| Compound | Space group | Functional | Remark | Mixing enthalpy with respect to I4/mmm CsCO and I4/mmm RbCO [meV atom⁻¹] |
|---|---|---|---|---|
| CsRbC2O2 | Cmcm | HSE | doubtful: the cell and its end members may not have kept one structure | 6.171 |
| ordered Cs0.75Rb0.25CO | Amm2, no. 38 | vdW-DF-C09 | doubtful: it includes the strain energy of another functional's geometry | 5.681 |